Computed values

Ag1 Cu2 O10 S2 (space group C2/m, monoclinic) | r²SCAN | net magnetic moment μ: 0.07 μB per atom
La2 N1 Sb1 (space group P4/nmm, tetragonal), (001) surface, outermost layer La, subsurface Sb | r2SCAN+rVV10 | direction-averaged surface stress (tensile positive): 0.5 N/m